Simulation summary

Crystal; Symmetry; Theory; Result
C9H12CuN2O7; P-1, no. 2; r2SCAN+rVV10; calculated direct band gap 1.99 eV
Mg4NiPt5; P4/mmm; r²SCAN; "ratio of absorption cross-section to particle volume for a small sphere suspended in water at wavelengths of 400 to 700 nm 17 μm²/μm³; ratio of absorption cross-section to particle volume for a small sphere suspended in water at wavelengths of 700 to 1350 nm 4.7 μm²/μm³"
CsInP (cesium indium phosphide); C2/m, no. 12; HSE; "calculated direct band gap 1.73 eV; calculated SOC-corrected band gap 1.14 eV"
Mg2MnNbO6 (magnesium manganese niobium oxide); P1, no. 1; r2SCAN+U; "elastic stiffness constant C24 29.2 GPa; elastic stiffness constant C25 -5.5 GPa; elastic stiffness constant C26 1.7 GPa; elastic stiffness constant C34 23.6 GPa; elastic stiffness constant C35 -11.4 GPa; elastic stiffness constant C36 -1.3 GPa"
CmHP4O12; P-1, no. 2; r²SCAN; "ΔE_hull 0.0 meV per atom; atomisation energy per atom 5.44 eV atom⁻¹; mass per unit volume 4.01 g/cm³; M_tot 7 μB per formula unit; formation energy per atom including spin-orbit coupling -2.451 eV atom⁻¹"
BaNi2Si2; Cmcm; r²SCAN; density of electronic states at εF 0.31 per eV per atom
CaAl4O7; C2/c; r²SCAN; "elastic stiffness constant C44 62.1 GPa; elastic stiffness constant C55 45.5 GPa; elastic stiffness constant C66 33.3 GPa; elastic stiffness constant C15 17.8 GPa; elastic stiffness constant C25 3.2 GPa; elastic stiffness constant C35 -21.6 GPa"
PuNi3-type Fe3Gd; -; r²SCAN; "free-carrier plasma frequency 2.68 eV; rms Fermi velocity ⟨v_F²⟩^(1/2) 2.65 ×10⁵ m/s; bulk resistivity × electron mean free path 24.8 ×10⁻¹⁶ Ω m²; lowest Drude plasma frequency 2.38 eV; ħω_p (max) 2.82 eV; ρλ product along the best axis 23.9 ×10⁻¹⁶ Ω m²"
Ra2AcAg5S6 (radium actinium silver sulfide); C2/m, no. 12; r2SCAN+rVV10; "nearest-neighbour bond length d(Ag–S) 2.41 angstrom; nearest-neighbour bond length d(Ac–S) 2.96 angstrom; nearest-neighbour bond length d(Ra–S) 3.28 angstrom"
Eu2Mo3O10(SeO3)2·H2O; P21/m; r²SCAN; "H 1s electron count per atom (filled states) 0.4; occupied H 1s band centre relative to EF -6.92 eV; Se 4p electron count per atom (filled states) 2.1; occupied Se 4p band centre relative to EF -4.86 eV; O 2p electron count per atom (filled states) 4.8; occupied O 2p band centre relative to EF -3.00 eV"
CsRbTl2Cl4; P2/m; HSE; "calculated direct band gap 4.38 eV; calculated SOC-corrected band gap 4.07 eV; calculated direct band gap with SOC 4.20 eV"
C6H10CuN2O6S; P-1, no. 2; r2SCAN+rVV10 shifted to the HSE06 gap; "photon energy at which the direct absorption coefficient reaches 1 μm⁻¹ 4.05 eV; calculated absorption onset relative to the band gap 0.46 eV; photon energy at which the direct absorption coefficient reaches 10 μm⁻¹ 4.11 eV; direct-transition absorption coefficient α(589 nm) 0.00 per μm; photovoltaic efficiency limit of a 0.5 μm film from direct optical transitions 0.1 %"